amorphous InGaZnO<sub>4</sub> cooled from the melt at 3 K/ps, O atom (bonded to 2 In, 1 Ga and 1 Zn; 2.66 Å from the defect) at interstitial H (charge +1; as a hydroxyl; nearest metals Zn at 2.4 Å, Zn at 2.4 Å, In at 2.6 Å, Zn at 2.7 Å and In at 2.9 Å) / r²SCAN (remark: not checked against measurements; a learned potential made the glass; without the cell's charged background, about 0.2 eV higher per unit of positive charge; with the core hole its sign may differ) / initial-state O 1s binding-energy shift (relative to its element's mean in the defect-free film) 0.12 eV / initial-state O 1s binding-energy shift (relative to the same atom without the defect) -0.05 eV